Calculated properties

According to hybrid DFT (HSE06), a slab model of the (110) surface of ordered SrMg$_{0.5}$Zn$_{0.5}$ (about 14 Å thick (on the ordered crystal's own axes), with Ag for the outermost Zn) has a workfunction of 2.7 eV.

According to r²SCAN+SOC, Rh substituting for Sn in Au5Sn (space group R32) (1 in 4) has a density of electronic states g(E) within roughly 0.4 eV on either side of the Fermi level of 0.373 states/eV per atom.

According to DFT (PBEsol), a neutral Mo-on-vanadium antisite in V$_{2}$MoFe (space group No. 123) (32-atom cell, from the pure elements) has a formation energy E$_{f}$ of 0.7 eV.

At the SevenNet-0 (machine-learned potential) level, Y$_{3}$Al$_{2}$N$_{5}$ (space group No. 71) shows a maximum zone-centre phonon frequency ω$_{max}$ of the modelled cell of 655.1 cm-1.

According to DFT-LDA, a free-standing 2D crystal of Ge$_{2}$SnF$_{8}$ has an electron affinity of 4.0 eV.

According to DFT (r2SCAN), the FeRh$_{3}$Al$_{2}$(101) surface (space group No. 123) (11.2 Å film) has a density of electronic states g(E) within roughly 0.2 eV on either side of the Fermi level of 0.305 states/eV per atom, a spin polarisation near the Fermi level of -30.73 % and a maximum spin magnetic moment on a single atom of 3.493 Bohr magnetons.

According to DFT (PBEsol), the V$_{6}$Mo$_{2}$Mn(010) surface (space group No. 12) (8.5 Å film) has a specific surface energy of 2.9 J/m2.

According to optB88-vdW, Zr3TiPd12 (space group P-3m1) (remark: doubtful: it includes the strain energy of another functional's geometry) has an enthalpy of mixing ΔH$_{mix}$ from the P63/mmc end members TiPd$_{3}$ and ZrPd$_{3}$ of 7.072 meV per atom.

According to EV93, Ca2ZnO3 (space group Cmc21) has an average high-frequency dielectric constant of 3.445 and a n$_{avg}$ (long-wavelength limit, mean over directions) of 1.856.

According to rev-vdW-DF2, Sn$_{4}$S$_{2}$OSe$_{3}$Te$_{2}$ (space group No. 6) (remark: doubtful: the cell and its end members may not have kept one structure) has an enthalpy of mixing ΔH$_{mix}$ from the Pm end members Sn$_{4}$S$_{3}$Se$_{3}$Te$_{2}$ and Sn$_{4}$O$_{3}$Se$_{3}$Te$_{2}$ of 23.31 meV per atom.

According to DFT (r2SCAN), a neutral Pt-on-Ni antisite in MoPtPdNi (space group No. 99) (32-atom cell) has an average nearest-neighbor outward relaxation at the defect site of 0.042 angstrom and a maximum host-atom displacement of 0.067 angstrom.

At the BEEF-vdW level, a neutral vacancy on the Cl sublattice (site 1 of 3) in Cs$_{2}$AgCl$_{3}$ (space group No. 62) (48-atom cell) shows a total spin moment m$_{s}$ of the cell of 1.007 Bohr magnetons and a maximum spin magnetic moment on a single atom of 0.226 Bohr magnetons.

At the DFT (r2SCAN) level, La$_{2}$MnAuN (space group No. 123) shows a density of electronic states g(E) within roughly 0.4 eV on either side of the Fermi level of 0.651 states/eV per atom, a spin polarisation near the Fermi level of -8.79 % and a maximum spin magnetic moment on a single atom of 3.432 Bohr magnetons.

According to HSE12s, K at the Sr position in Sr$_{2}$Ca$_{2}$Au (space group No. 12) (1 in 12) (remark: doubtful: the cells may differ in a second way, such as a distortion that only some of them made, so their differences needn't come from the stated change) has a density of electronic states g(E) within roughly 0.4 eV on either side of the Fermi level of 0.830 states/eV per atom.

At the DFT (r2SCAN) level, a neutral vacancy on the Pd sublattice in Co$_{3}$PdN (space group No. 221) (40-atom cell) shows a density of electronic states g(E) within roughly 0.4 eV on either side of the Fermi level of 0.588 states/eV per atom, a spin polarisation near the Fermi level of -73.57 %, a total spin moment m$_{s}$ of the cell of 45.06 Bohr magnetons and a maximum spin magnetic moment on a single atom of 1.824 Bohr magnetons.

According to DFT (r2SCAN), the B$_{3}$PAsSb(010) surface (space group No. 8) (3.4 Å film) has an E$_{vac}$ − E$_{VBM}$ of 5.5 eV.

According to DFT (r2SCAN), the GaAlBAs$_{3}$(100) surface (space group No. 44) (7.5 Å film) has an E$_{vac}$ − E$_{VBM}$ of 4.9 eV.

According to DFT (r2SCAN), the Zr$_{2}$Co$_{2}$Al(100) surface (space group No. 127) (6.9 Å film) has a workfunction of 3.5 eV.

At the hybrid DFT (HSE06) level, the Ca$_{3}$PdIn$_{3}$Sn$_{2}$(10$\bar{1}$0) surface (space group No. 189) (6.5 Å film) shows a density of electronic states g(E) within roughly 0.2 eV on either side of the Fermi level of 0.640 states/eV per atom.

According to DFT (r2SCAN), a neutral vacancy on the C sublattice (next to 4 Si) in MoSi$_{2}$C$_{3}$ (space group No. 186) (48-atom cell) has an average nearest-neighbor outward relaxation at the defect site of 0.210 angstrom and a maximum host-atom displacement of 0.629 angstrom.

At the DFT (PBEsol) level, PbCu$_{2}$O$_{2}$ (space group No. 141) shows a m$_{e}$* of 0.34 m_e.

According to MS-PBEl, Sr$_{2}$MgIn$_{7}$ (space group No. 115) has a density of electronic states g(E) within roughly 0.4 eV on either side of the Fermi level of 0.295 states/eV per atom.

According to DFT (r2SCAN), ScAu$_{4}$Zn$_{3}$ (space group No. 123) has a lattice constant a of 4.512 angstrom and a cell parameter along the c axis of 6.516 angstrom.

According to hybrid DFT (HSE06), the AuAg$_{8}$(110) surface (space group No. 139) (12.2 Å film) has a density of electronic states g(E) within roughly 0.2 eV on either side of the Fermi level of 0.259 states/eV per atom.

At the PET-OMat-S (machine-learned potential) level, VZn$_{2}$Ga (space group No. 123) shows a bulk modulus B$_{0}$ of 113 GPa.

At the HISS level, a slab model of the (100) surface of YZnSn$_{2}$ (about 9 Å thick, with In for the outermost Sn) shows a density of electronic states g(E) within roughly 0.2 eV on either side of the Fermi level of 0.394 states/eV per atom.

At the r²SCAN+SOC level, the Co$_{2}$AuCuSn$_{4}$(10$\bar{1}$0) surface (space group No. 164) (10.5 Å film) shows a workfunction of 4.4 eV.

According to DFT (r2SCAN), HgZn$_{5}$S$_{3}$Se$_{3}$ (space group No. 6) has a lattice constant a of 6.895 angstrom, a lattice constant b of 3.961 angstrom and a cell parameter along the c axis of 9.707 angstrom.

At the DFT (r2SCAN) level, a slab model of the (100) surface of Zr$_{4}$N$_{5}$ (about 11 Å thick, with C for the outermost N) shows a workfunction of 2.9 eV.

According to TM, a (100) film of Ca4GeS5 (about 9 Å thick (on the ordered crystal's own axes), with Pb for the outermost Ca) has an E$_{vac}$ − E$_{VBM}$ of 4.3 eV.

According to DFT (PBEsol), a neutral Ta vacancy (site 1 of 3) in Ta3WMo8 (space group P1) (24-atom cell) has a density of electronic states g(E) within roughly 0.4 eV on either side of the Fermi level of 0.672 states/eV per atom.

At the r²SCAN-L level, Ti3Ni3Ge2Si (space group P-62m) shows a density of electronic states g(E) within roughly 0.4 eV on either side of the Fermi level of 0.713 states/eV per atom.